Mg4HfTi3N8 in R-3m was studied in r2SCAN+rVV10, where its modulus of elasticity in shear equals 166 GPa and its Young's modulus equals 396 GPa. Within DFT-r2SCAN, K4Ba10CuNb15O50 in P2/m is found to have a modulus of elasticity in shear of 49 GPa and a Young's modulus of 123 GPa. CuMgBeAlS4 in I-4 was studied in DFT-r2SCAN, where its modulus of elasticity in shear equals 37 GPa and its Young's modulus equals 95 GPa. Rh6InAl4Sn in P4/mmm was studied in DFT-r2SCAN, where its modulus of elasticity in shear equals 88 GPa and its Young's modulus equals 229 GPa. ReGe2 in C2/m was studied in DFT-r2SCAN, where its modulus of elasticity in shear equals 104 GPa and its Young's modulus equals 259 GPa. K3Bi2(AsO4)3 in C2/c was studied in DFT-r2SCAN, where its modulus of elasticity in shear equals 30 GPa and its Young's modulus equals 74 GPa. KHf2Ta3N6 in P-6m2 was studied in DFT-r2SCAN, where its modulus of elasticity in shear equals 127 GPa and its Young's modulus equals 320 GPa. Ni5MnO6 in P-3m1 was studied in r2SCAN+U, where its modulus of elasticity in shear equals 100 GPa and its Young's modulus equals 257 GPa. Within DFT-r2SCAN, MnFeB2 in Pmc21 is found to have a modulus of elasticity in shear of 176 GPa and a Young's modulus of 404 GPa. Within DFT-r2SCAN, Ti8MoC6Sb2 in Cm is found to have a modulus of elasticity in shear of 100 GPa and a Young's modulus of 248 GPa. Within r2SCAN+U, BaCuO2 (barium cuprate) in P42/mmc is found to have a modulus of elasticity in shear of 52 GPa and a Young's modulus of 136 GPa. Within r2SCAN+U, orthorhombic lanthanum orthoferrite is found to have a modulus of elasticity in shear of 85 GPa and a Young's modulus of 219 GPa. In experiments on it, the Young's modulus is 213 GPa (ceramic). Within DFT-r2SCAN, KScIr5Ge2 in P4/mmm is found to have a modulus of elasticity in shear of 54 GPa and a Young's modulus of 129 GPa. Within DFT-r2SCAN, ZnHfN2 in P63mc is found to have a modulus of elasticity in shear of 92 GPa and a Young's modulus of 240 GPa. Within r2SCAN+U, CaNi2O3(O2) in Pmmn is found to have a modulus of elasticity in shear of 39 GPa and a Young's modulus of 104 GPa. TmLu3Al8 in R3m was studied in DFT-PBEsol, where its modulus of elasticity in shear equals 68 GPa and its Young's modulus equals 162 GPa. Within r2SCAN+rVV10, CsLi2BaPt2 in P4/nmm is found to have a modulus of elasticity in shear of 14 GPa and a Young's modulus of 36 GPa. Zr6PtCd in Pm-3 was studied in DFT-r2SCAN, where its modulus of elasticity in shear equals 35 GPa and its Young's modulus equals 96 GPa. Within DFT-r2SCAN, V3GaC2 in P63/mmc is found to have a modulus of elasticity in shear of 152 GPa and a Young's modulus of 370 GPa. Hf4CdB6Bi in P3m1 was studied in DFT-PBEsol, where its modulus of elasticity in shear equals 74 GPa and its Young's modulus equals 185 GPa. Within DFT-r2SCAN, Ag2ZrO3 in C2/m is found to have a modulus of elasticity in shear of 22 GPa and a Young's modulus of 63 GPa. Within DFT (LDA), RaBa3O4 in Pm-3m is found to have a modulus of elasticity in shear of 38 GPa and a Young's modulus of 99 GPa. Ta6V13WS38 in P-3 was studied in DFT-r2SCAN, where its modulus of elasticity in shear equals 32 GPa and its Young's modulus equals 76 GPa. LiScTe2 in P3m1 was studied in DFT-r2SCAN, where its modulus of elasticity in shear equals 11 GPa and its Young's modulus equals 30 GPa.